First-principles data

Task: estimate the r2SCAN+rVV10 result for Ti(OiPr)4 adsorbed on chlorinated monoclinic HfO2(-111), with 2.3 terminal Cl and 6.9 bridging Cl per nm² (coverage 0.57 per nm², intact).
Answer: energy cost of deforming the surface to its adsorbed geometry 0.02 eV, deformation energy of the adsorbate 0.06 eV, interaction energy of the strained adsorbate and surface in the distortion/interaction analysis -1.05 eV and E_ads,nl (nonlocal dispersion part of the adsorption energy) -0.75 eV